First-principles data

rVV10 gives Bi$_{5}$AsSe$_{3}$Te$_{3}$ (P3m1) an atomic volume of 32.3 Å³ per atom.
PET-OMat-S (machine-learned potential) predicts that Au$_{4}$PbSiP$_{4}$ (Amm2) has an atomic volume of 20.7 Å³ per atom.
PBE gives B2 ruthenium aluminide (on the lattice of RuGa) (remark: without LO-TO splitting) a highest-frequency Γ mode without LO–TO splitting of 294 1/cm.
PBEsol predicts that PtNi$_{2}$ (Immm) has a net magnetic moment μ of 0.56 μB per atom.
PBEsol gives Ag$_{3}$Zn$_{3}$Sn$_{2}$ (Pmm2) an atomic volume of 18.3 Å³ per atom.
rSCAN predicts that VWC2 (P-6m2) (remark: doubtful: it includes the strain energy of another functional's geometry) has a ΔH$_{f}$ of -0.26 eV per atom.
PBEsol predicts that Sc$_{2}$RuAlO$_{6}$ (C2/m) (at 12 GPa) has a lattice parameter a of 5.621 Å, a b of 4.982 Å, a c of 7.361 Å, a density of 5.070 g cm⁻³, a mean nearest-neighbour (NN) spacing of 1.877 Å and a mean distance between the Sc site and its first-shell neighbors of 2.052 Å.
PBE predicts that Ge$_{5}$C$_{7}$ (P3m1) has a ΔH$_{f}$ of 0.76 eV per atom.
PBE predicts that Mn$_{2}$Co$_{6}$As$_{2}$P (Pmmn) has a computed gap between occupied and unoccupied bands at the sampled k-points (may overestimate the band gap, reported as 0 below 0.1 eV) of 0.00 eV.
revPBE gives AgTaO3 (Pm-3m) (-3% biaxial strain in the (001) plane) a computed E$_{g}$^dir of 2.073 eV.
vdW-DF gives YRu2P2 (I4/mmm) an atomic volume of 16.5 Å³ per atom.
HSE06 predicts that hexagonal sodium antimonide (P6$_{3}$/mmc) (+1.5% biaxial strain in the (0001) plane) has a computed VBM–CBM gap of 1.00 eV. In the lab, Na3Sb (hexagonal, Na3As type, P63/mmc) shows a band gap of 1.1 eV (n-type).
r²SCAN predicts that Sc2TlPAs2 (P-6m2) has an electronic DOS in a window of about ±0.2 eV centered on the Fermi energy of 0.291 states/eV per atom.
PBEsol predicts that In$_{2}$GaP$_{2}$Sb (P3m1) has a K$_{0}$ of 59 GPa.
LDA predicts that In$_{2}$Al$_{3}$N$_{2}$As$_{3}$ (R3m) (at 2 GPa) has an electronic DOS in a window of about ±0.2 eV centered on the Fermi energy of 0.073 states/eV per atom.
SevenNet-l3i5 (machine-learned potential) gives Sr2RuTaO6 (P4/mmm) (+2.25% uniaxial strain along [110]) a strain-induced change in total energy of 3.676 meV/atom and a tension-positive uniaxial stress of 4.035 GPa.